Computed values

* monoclinic Sr$_{2}$Ca$_{3}$Ga$_{2}$ (No. 12): r2SCAN volume magnetization μ$_{0M}$ 0.001 T, Fermi-level spin polarization -22 %
* tetragonal V$_{5}$MoFe$_{2}$ (No. 139): r2SCAN volume magnetization μ$_{0M}$ 0.11 T, Fermi-level spin polarization 14 %
* hexagonal Ce$_{2}$Ni$_{12}$P$_{7}$ (No. 174): r2SCAN volume magnetization μ$_{0M}$ 0.062 T, Fermi-level spin polarization 16 %
* monoclinic PuP$_{4}$O$_{12}$ (No. 12): r2SCAN+U volume magnetization μ$_{0M}$ 0.21 T
* EuSnI4 (C2/m): r2SCAN+rVV10 volume magnetization μ$_{0M}$ 0.32 T
* orthorhombic TaMn$_{2}$Co$_{3}$ (No. 65): r2SCAN volume magnetization μ$_{0M}$ 1.53 T, Fermi-level spin polarization 77 %
* Sc6PdGa2 (Immm): r2SCAN volume magnetization μ$_{0M}$ 0.028 T, Fermi-level spin polarization 8 %
* rhombohedral Li$_{4}$Mn$_{3}$TaS$_{8}$ (No. 166): r2SCAN volume magnetization μ$_{0M}$ 0.20 T, Fermi-level spin polarization 32 %
* orthorhombic CdPdRh$_{2}$O$_{6}$ (No. 65): r2SCAN volume magnetization μ$_{0M}$ 0.16 T, Fermi-level spin polarization -69 %
* monoclinic La$_{2}$Y$_{3}$Co$_{2}$ (No. 12): r2SCAN volume magnetization μ$_{0M}$ 0.025 T, Fermi-level spin polarization -9 %
* orthorhombic La$_{2}$U$_{2}$Se$_{7}$ (No. 44): r2SCAN+rVV10 volume magnetization μ$_{0M}$ 0.16 T
* orthorhombic Cs$_{2}$Li$_{2}$VTe$_{4}$ (No. 21): r2SCAN+rVV10 volume magnetization μ$_{0M}$ 0.037 T, Fermi-level spin polarization 100 %
* cubic Mo$_{2}$Fe$_{21}$B$_{6}$ (No. 225): r2SCAN volume magnetization μ$_{0M}$ 1.79 T, Fermi-level spin polarization -9 %
* ScCoZn3 (P-1): r2SCAN volume magnetization μ$_{0M}$ 0.080 T, Fermi-level spin polarization -23 %
* m = 4 monophosphate tungsten bronze W$_{2}$O$_{4}$(PO$_{4}$): r2SCAN+U volume magnetization μ$_{0M}$ 0.076 T, Fermi-level spin polarization 100 %
* In2UCl4F2 (C2/m): r2SCAN+rVV10 volume magnetization μ$_{0M}$ 0.10 T
* monoclinic MnVF$_{5}$ (No. 15): r2SCAN+U volume magnetization μ$_{0M}$ 0.88 T
* monoclinic Ni$_{5}$Pt$_{4}$Cu (No. 12): r2SCAN volume magnetization μ$_{0M}$ 0.50 T, Fermi-level spin polarization -55 %
* monoclinic Co$_{2}$FeF$_{6}$ (No. 12): r2SCAN+U volume magnetization μ$_{0M}$ 0.22 T
* monoclinic AmI$_{2}$·2H$_{2}$O (No. 15): r2SCAN volume magnetization μ$_{0M}$ 0.51 T
* monoclinic Cs$_{2}$Au$_{2}$NpTe$_{4}$ (No. 12): r2SCAN+rVV10 volume magnetization μ$_{0M}$ 0.12 T, Fermi-level spin polarization 2 %
* monoclinic EuGa$_{2}$(SeO$_{3}$)$_{4}$ (No. 10): r2SCAN volume magnetization μ$_{0M}$ 0.31 T
* BaSr7Co2Fe6O24 (Amm2): r2SCAN+U volume magnetization μ$_{0M}$ 0.76 T, Fermi-level spin polarization 54 %
* Rb3Cr2PuSe6 (C2/m): r2SCAN+rVV10 volume magnetization μ$_{0M}$ 0.40 T
* Y11Mg9Pt4 (Cmmm): r2SCAN volume magnetization μ$_{0M}$ 0.017 T, Fermi-level spin polarization -1 %
* cubic LiMnNiGe (No. 216): r2SCAN volume magnetization μ$_{0M}$ 0.95 T, Fermi-level spin polarization 98 %
* K2Cu(C2O4)2·4H2O (P21/c): r2SCAN+U+rVV10 volume magnetization μ$_{0M}$ 0.042 T
* trigonal Cs$_{3}$AgCd$_{2}$F$_{9}$ (No. 164): r2SCAN volume magnetization μ$_{0M}$ 0.044 T, Fermi-level spin polarization -100 %
* orthorhombic gadolinium trichloride (GdCl$_{3}$) (No. 63): r2SCAN+rVV10 volume magnetization μ$_{0M}$ 0.85 T; vs measured: GdCl3 (Y(OH)3 type, P63/m): saturation magnetisation 0.844 T
* rhombohedral YSc$_{5}$ (No. 155): r2SCAN volume magnetization μ$_{0M}$ 0.30 T, Fermi-level spin polarization -18 %
* CdMnCl4 (R-3m): r2SCAN+U+rVV10 volume magnetization μ$_{0M}$ 0.41 T
* orthorhombic FeZn$_{8}$ (No. 71): r2SCAN volume magnetization μ$_{0M}$ 0.23 T, Fermi-level spin polarization -31 %